First-principles data

- wurtzite BeO, Pd interstitial: r2SCAN shortest Pd–Be bond length, q = -4 1.96 Å